With PBEsol, we obtain for a free-standing 2D crystal of gallium telluride (GaTe) (biaxial strain ε∥ = -0.5%) a mean distance to the nearest neighbour of 2.542 Å, a height between the outermost atoms of 5.479 Å, a shortest distance from Ga to its first shell of neighbours of 2.426 Å and a longest distance from Ga to its first shell of neighbours of 2.675 Å. Calculations on Ca2NiH4 in Cmmm with PET-OMat-S (machine-learned potential) yield an energy of formation of -0.41 eV per atom.